{"formula": "amorphous InGaZnO4 of low density (5.24 g/cm³)", "case": "Ga atom (bonded to 4 O; 2.49 Å from the defect) at interstitial H (charge -1; as H on metal; nearest metals Ga at 1.6 Å, Ga at 2.5 Å, In at 2.7 Å, Ga at 3.2 Å and Ga at 3.8 Å)", "xc": "r2SCAN meta-GGA", "remark": "such values missed their lab check; a learned potential made the glass; usually not the lowest form at this charge", "quadrupole coupling C_Q of ⁷¹Ga [MHz]": 13.8, "field-gradient asymmetry η": 0.32}